Relaxed structures from a DFT study of the reaction Ru(dmbd)(CO)3* → Ru(dmbd)(CO)2* + CO* on Ru(10-15) precovered with 5.9 NH per nm²

They can include metastable forms and reference structures, such as a clean host or a free molecule. Learned potentials proposed many of the starting structures, and made any amorphous part.

A slab (H10N10Ru100), relaxed in rev-vdW-DF2 with the first 50 atoms held:
120
Lattice="14.2115 0 0 -6.4626 11.9131 0 0 0 27.5" pbc="T T F"
Ru 7.378 0.919 6
Ru 6.086 3.301 6
Ru 4.793 5.684 6
Ru 3.501 8.067 6
Ru 2.208 10.449 6
Ru 0.273 0.148 6.134
Ru -1.02 2.53 6.134
Ru -2.312 4.913 6.134
Ru -3.605 7.296 6.134
Ru -4.897 9.678 6.134
Ru 4.793 1.058 6.803
Ru 3.501 3.441 6.803
Ru 2.208 5.824 6.803
Ru 0.916 8.206 6.803
Ru -0.377 10.589 6.803
Ru 11.899 0.287 6.937
Ru 10.607 2.67 6.937
Ru 9.314 5.053 6.937
Ru 8.022 7.435 6.937
Ru 6.729 9.818 6.937
Ru 2.208 1.198 7.607
Ru 0.916 3.581 7.607
Ru -0.377 5.963 7.607
Ru -1.669 8.346 7.607
Ru -2.962 10.729 7.607
Ru 9.314 0.427 7.741
Ru 8.022 2.81 7.741
Ru 6.729 5.192 7.741
Ru 5.437 7.575 7.741
Ru 4.144 9.957 7.741
Ru -0.377 1.338 8.41
Ru -1.669 3.72 8.41
Ru -2.962 6.103 8.41
Ru -4.254 8.485 8.41
Ru -5.547 10.868 8.41
Ru 6.729 0.567 8.544
Ru 5.437 2.949 8.544
Ru 4.144 5.332 8.544
Ru 2.852 7.714 8.544
Ru 1.559 10.097 8.544
Ru 11.25 1.477 9.214
Ru 9.957 3.86 9.214
Ru 8.665 6.242 9.214
Ru 7.372 8.625 9.214
Ru 6.08 11.008 9.214
Ru 4.144 0.706 9.348
Ru 2.852 3.089 9.348
Ru 1.559 5.471 9.348
Ru 0.267 7.854 9.348
Ru -1.026 10.237 9.348
Ru 8.678 1.636 10.027
Ru 7.371 3.994 9.986
Ru 6.094 6.385 10.018
Ru 4.788 8.77 10.009
Ru 3.512 11.132 10.019
Ru 1.571 0.839 10.135
Ru 0.269 3.238 10.126
Ru -1.026 5.606 10.131
Ru -2.304 7.994 10.119
Ru -3.616 10.385 10.131
Ru 6.071 1.761 10.795
Ru 4.793 4.132 10.785
Ru 3.492 6.528 10.78
Ru 2.212 8.905 10.797
Ru 0.898 11.287 10.775
Ru 13.158 0.967 10.932
Ru 11.865 3.351 10.941
Ru 10.61 5.758 10.935
Ru 9.3 8.125 10.933
Ru 8.017 10.528 10.938
Ru 3.46 1.887 11.62
Ru 2.154 4.228 11.615
Ru 0.862 6.631 11.597
Ru -0.429 9.034 11.613
Ru -1.726 11.402 11.607
Ru 10.562 1.092 11.752
Ru 9.355 3.472 11.792
Ru 5.406 10.675 11.828
Ru 8.035 5.923 11.872
Ru 6.765 8.255 11.86
Ru 0.901 2.038 12.315
Ru -0.281 4.434 12.377
Ru -1.599 6.845 12.359
Ru -2.901 9.218 12.384
Ru -4.167 11.648 12.368
Ru 7.929 1.226 12.473
Ru 5.318 5.928 12.485
Ru 2.693 10.806 12.548
Ru 6.567 3.559 12.598
Ru 4.023 8.304 12.648
Ru 5.438 1.394 13.227
Ru 12.544 2.156 13.177
Ru 4.148 3.785 13.23
N 8.253 4.386 13.193
Ru 11.361 4.586 13.204
Ru 2.801 6.16 13.227
N 5.646 9.235 13.207
Ru 0.254 10.936 13.237
Ru 7.375 11.79 13.195
Ru 10.027 7.035 13.288
Ru 1.599 8.604 13.348
Ru 8.784 9.357 13.263
N 11.831 0.275 13.398
N 7.91 7.377 13.373
N -5.174 11.197 14.047
N -1.184 3.84 14.071
N -2.515 6.329 14.082
H 11.299 0.002 14.234
H 8.531 4.53 14.171
N -3.734 8.793 14.179
H 5.968 9.421 14.167
H 7.439 7.125 14.252
N 3.121 7.741 14.395
N 1.806 10.374 14.355
H -4.738 11.416 14.949
H -0.765 4.019 14.991
H -2.115 6.571 14.996
H -3.364 8.997 15.115
H 2.138 10.54 15.311
H 3.431 7.929 15.355
